Calculations on Ga-site vanadium in beta-Ga2O3 (C2/m, no. 12) (Ga site with 4 O ligands, mean bond length 1.84 Å, net spin moment 0 μB when the charge is +2 and 1 μB when it is +1, metastable geometry at charge +1) with HSE06 (remark: the host also self-traps holes; such barriers missed their lab check, and real ones can be far lower) yield a classical h⁺ capture barrier (CCD curve crossing, q_initial = +1) of 0.09 eV and a nonradiative hole capture barrier in the Marcus approximation, charge state +1 before capture of 0.08 eV.
With r²SCAN, we obtain for Al-site W (WAl) in AlN (total magnetic moment 1 μB for q = +2 and 2 μB for q = +1) (remark: such barriers missed their lab check, and real ones can be far lower) an electron capture barrier E_b (classical, CCD, initial charge state q = +2) of 2.27 eV, a Marcus barrier for conduction-band electron capture by the +2 charge state of 1.90 eV and a nonradiative hole capture barrier in the Marcus approximation, charge state +1 before capture of 0.35 eV.
Calculations on Fe on Ga's site next to Sn on Ga's site in wurtzite GaN (P63mc) (net spin 5 μB at charge +1 and 4 μB at charge 0, in a metastable form at charge 0) with HISS (remark: such barriers missed their lab check, and real ones can be far lower) yield an electron capture barrier E_b (classical, CCD, initial charge state q = +1) of 0.64 eV, a Marcus barrier for conduction-band electron capture by the +1 charge state of 0.55 eV, a classical h⁺ capture barrier (CCD curve crossing, q_initial = 0) of 1.11 eV and a nonradiative hole capture barrier in the Marcus approximation, charge state 0 before capture of 1.14 eV.
Calculations on an Al–Al defect pair (AlHf–AlHf) in m-HfO2 (total magnetic moment 1 μB for q = +1 and 0 μB for q = 0) with DD-r²SCAN (remark: the same atoms are lower as another defect; the host also self-traps holes; from an extrapolated curve; such barriers missed their lab check, and real ones can be far lower) yield a classical h⁺ capture barrier (CCD curve crossing, q_initial = 0) of 0.00 eV and a nonradiative hole capture barrier in the Marcus approximation, charge state 0 before capture of 0.00 eV.
Calculations on a H–C defect pair (H_{i}–C_{i}) in 4H-SiC (P6_3mc, no. 186) (total magnetic moment 0 μB for q = +1 and 1 μB for q = 0) with r²SCAN (remark: from an extrapolated curve; such barriers missed their lab check, and real ones can be far lower) yield an electron capture barrier E_b (classical, CCD, initial charge state q = +1) of 0.92 eV.
With DD-r²SCAN, we obtain for O-site N (NO) in ordered Hf0.5Zr0.5O2 (Pc, no. 7) (at an O site coordinated by 2 Hf and 2 Zr (mean distance 2.19 Å), magnetic moment 1 μB in charge state +4 and 0 μB in charge state +3) (remark: it has rearranged away from the named sites; one charge is never the lowest (negative U); such barriers missed their lab check, and real ones can be far lower) an electron capture barrier E_b (classical, CCD, initial charge state q = +4) of 2.24 eV and a Marcus barrier for conduction-band electron capture by the +4 charge state of 1.94 eV.